Computed values

According to RPBE//rev-vdW-DF2, the dissociation of adsorbed EtCpH into adsorbed EtCp and H on Ru(10-15) (EtCpH: 1-ethylcyclopentadiene) has an ETS − EIS, with the adsorbed reactant as initial state of 0.58 eV and a TS energy vs. gas-phase reactant of -0.77 eV.
According to RPBE//rev-vdW-DF2, HCOOH(ads) → HCO(ads) + OH(ads) on Mo(110) has an ETS − EIS, with the adsorbed reactant as initial state of 0.21 eV and a TS energy vs. gas-phase reactant of -0.46 eV.